CeSb2 (111) (Cmce, orthorhombic), outermost layer Sb, subsurface Sb and Sb by r2SCAN+rVV10 => work function Φ 3.99 eV
Ni7PdSi8 (010) (P-1, triclinic), outermost layer Si, subsurface Ni and Ni by r²SCAN => work function Φ 4.89 eV
Mn3Al9Si (P63/mmc, hexagonal), single molybdenum impurity atom by r²SCAN (remark: it replaces Mn; with a chemical potential of -1.02 eV for the replaced atom) => solution energy relative to the elemental solute -0.61 eV
Pb2(BO3)Br (P321, trigonal), Pm dopant on a Pb site (Pm(Pb)) by r2SCAN with HSE06 band edges => number of unpaired spins in the +1 charge state (4f electrons not counted) 0.00, number of unpaired spins in the 0 charge state (4f electrons not counted) 1, number of unpaired spins in the -1 charge state (4f electrons not counted) 0.00
Y2O3 (Ia-3), La migration by the vacancy mechanism, bixbyite, on Y's site, paired with a vacancy of Y, charge -3 by r²SCAN => migration barrier for 3D percolation 2.73 eV, highest transition-state energy among solute hops 2.32 eV
ilmenite-type MnSnO3 (R-3), (10-14) surface, ending in O over 2 O by r2SCAN+U => direction-averaged surface stress (tensile positive) 2.2 N/m
zinc-blende CdTe (F-43m), Cl on Te's site next to Ga on Cd's site by HSE => (+2/0) defect level above the top of the valence band 0.99 eV, (+2/0) defect level below the bottom of the conduction band 0.53 eV
CaZn2Sb2 (0001) (P-3m1, trigonal), outermost layer Zn, subsurface Sb by r2SCAN+rVV10 => change in distance of the outermost Zn atoms from the slab midplane on relaxation -0.39 Å
CaNiIn2 (100) (Cmcm, orthorhombic), outermost layer CaNiIn2, subsurface CaNiIn2 by r²SCAN => change in distance of the outermost Ca atoms from the slab midplane on relaxation -0.08 Å, change in distance of the outermost Ni atoms from the slab midplane on relaxation -0.20 Å, change in distance of the outermost In atoms from the slab midplane on relaxation 0.02 Å
zinc-blende GaAs (F-43m), Sr on Ga's site by DD-RSH-CAM => photoluminescence linewidth at 300 K for recombination of a conduction-band electron with the defect in charge state 0 0.35 eV
SnGe7 (110) (P-43m, cubic), outermost layer 4 Ge, subsurface SnGe3 by r²SCAN => work function Φ 4.74 eV
sillenite-type Bi12SiO20, Cl dopant on an O site (Cl(O)), on the 8c site with fractional coordinates (0.2, 0.2, 0.2) by DD-RSH-CAM (remark: further charges may be stable) => (+1/0) defect level above the top of the valence band 4.07 eV, (+1/0) defect level below the bottom of the conduction band 0.19 eV